First-principles data

With HSE06, we obtain for an Al atom occupying a Zn lattice site (Al_Zn) in CaZnSb2 (space group C2/m) (1 in every 8 substituted) a calculated gap between filled and empty levels of 0.000 eV.

With PBEsol, we obtain for a Cd atom occupying a Tl lattice site (Cd_Tl) in TlCuHfSe3 (space group Cmcm) (doped with 25% cadmium) a calculated gap between filled and empty levels of 0.000 eV and a calculated widest gap near the Fermi level of 0.205 eV.

Calculations on As substituting for Te in WMo2S5Te (space group P3m1) (1 in 7) with r2SCAN+rVV10 (remark: doubtful: the moment doesn't fit the electron count, so bands are partly filled on this k-mesh) yield a calculated gap between filled and empty levels of 0.000 eV.

With HSE06, we obtain for MgV2P2O10 (space group C2/m) a calculated gap between filled and empty levels of 3.691 eV and a largest spin moment on one atom of 0.782 μB.

With r2SCAN+SOC, we obtain for a Si atom occupying a Ga lattice site (Si_Ga) (site 5 of 7) in Ga7As3Sb4 (space group Cm) (1 in every 21 substituted) a calculated gap between filled and empty levels of 0.000 eV.

With SCAN+rVV10, we obtain for a neutral Al vacancy (site 3 of 3) in In4Al3Sb7 (space group Cm) (42-atom cell) a calculated gap between filled and empty levels of 0.000 eV.

Calculations on a Ge atom occupying a Ga lattice site (Ge_Ga) in chalcopyrite CuGaS2 (1 in every 8 substituted) with HSE06 yield a calculated gap between filled and empty levels of 0.000 eV.

Calculations on a Zn atom occupying a Mg lattice site (Zn_Mg) in CaMgP (space group I4/mmm) (1 in every 10 substituted) with HSEsol yield a calculated gap between filled and empty levels of 0.056 eV.

Calculations on an As atom occupying a Si lattice site (As_Si) (site 1 of 8) in SnSi8C (space group P1) (1 in every 32 substituted) with r2SCAN yield a calculated gap between filled and empty levels of 0.000 eV.

With r2SCAN, we obtain for a Mg atom occupying an Ag lattice site (Mg_Ag) in AgGaTe2 (space group P-4m2) (1 in every 8 substituted) a calculated gap between filled and empty levels of 0.000 eV.

Calculations on a F atom occupying an O lattice site (F_O) (site 5 of 12) in RbHSeO4 (space group P1) (doped with 8.33% fluorine) with DD-PBE0 yield a calculated gap between filled and empty levels of 4.598 eV, a net spin moment of the cell of 1 μB and a largest spin moment on one atom of 0.233 μB.

Calculations on a neutral O vacancy (V_O) (2-fold site) in a sheet of CuSO4 (calculated in a cell of 24 atoms) with HSEsol yield a calculated gap between filled and empty levels of 2.627 eV, a net spin moment of the cell of 4 μB and a largest spin moment on one atom of 0.744 μB.

With SCAN+rVV10, we obtain for CdSnSe2 (space group P-1) a calculated gap between filled and empty levels of 0.000 eV.

Calculations on an O atom occupying a F lattice site (O_F) (site 1 of 3) in NiBiF5 (space group C2/c) (1 in every 20 substituted) with DD-r2SCANH (remark: not the ground state) yield a calculated gap between filled and empty levels of 4.408 eV, a net spin moment of the cell of 9 μB and a largest spin moment on one atom of 1.858 μB.

Calculations on stannite Cu2ZnGeSe4 (space group I-42m) with HSE06 yield a calculated gap between filled and empty levels of 0.847 eV.

With LDA, we obtain for a Ge atom occupying an In lattice site (Ge_In) in InGa3As4 (space group Pmm2) (1 in every 4 substituted) a calculated gap between filled and empty levels of 0.000 eV.